According to r2SCAN+SOC, I substituting for Te in Ba2AuTe2F2 (P-4m2) (1 in 8) has a near-Fermi-level density of states (DOS, window half-width ≈ 0.4 eV) of 0.343 states/eV per atom.
According to DFT (r2SCAN), Mg3NiPd2Ga3 (P-62m, #189) (remark: doubtful) has a near-Fermi-level density of states (DOS, window half-width ≈ 0.4 eV) of 0.375 states/eV per atom.
At the r2SCAN+D3(BJ)-ATM level, BaCuGa3 (I4mm, #107) shows a near-Fermi-level density of states (DOS, window half-width ≈ 0.4 eV) of 0.406 states/eV per atom.
At the HISS level, the point defect Zn_Au (11-fold site) in Au2CuSn (R3m, #160) (with 3.85% zinc) (remark: doubtful) shows a near-Fermi-level density of states (DOS, window half-width ≈ 0.4 eV) of 0.226 states/eV per atom.
At the r2SCAN+D3(BJ) level, the neutral point defect Vac_Ag in Pd2AgZn (P4/mmm, #123) (32 atoms per supercell) shows a near-Fermi-level density of states (DOS, window half-width ≈ 0.4 eV) of 0.236 states/eV per atom.
According to DFT (PBEsol), Au2CuSn3 (Cmcm, #63) has a near-Fermi-level density of states (DOS, window half-width ≈ 0.4 eV) of 0.378 states/eV per atom.
At the r2SCAN+SOC level, TiNb2Ga3 (P2/m, #10) shows a near-Fermi-level density of states (DOS, window half-width ≈ 0.4 eV) of 0.447 states/eV per atom.
At the hybrid DFT (HSE06) level, YPt2Cu (P4/mmm, #123) shows a near-Fermi-level density of states (DOS, window half-width ≈ 0.4 eV) of 0.132 states/eV per atom.
According to DFT (PBEsol), La3Pt2AuIn3 (P-62m, #189) has a near-Fermi-level density of states (DOS, window half-width ≈ 0.4 eV) of 0.596 states/eV per atom.
According to DFT (r2SCAN), the point defect Mn_V in VZrCN (R-3m, #166) (1/8 substitution) (remark: doubtful) has a near-Fermi-level density of states (DOS, window half-width ≈ 0.4 eV) of 0.410 states/eV per atom, a near-EF spin polarization of 15.10 %, a M_tot per cell of 5.969 μB and a maximum spin magnetic moment on a single atom of 3.042 μB.
At the DFT (r2SCAN) level, the point defect Si_O (4-fold site) in PbO2 (Pnma, #62) (1/16 substitution) (remark: doubtful: the average over energy may be far from the value at the Fermi level itself, and can even change the other way) shows a near-Fermi-level density of states (DOS, window half-width ≈ 0.4 eV) of 0.099 states/eV per atom.
According to DFT (r2SCAN), Pd3AuP8 (R-3) has a near-Fermi-level density of states (DOS, window half-width ≈ 0.4 eV) of 0.351 states/eV per atom.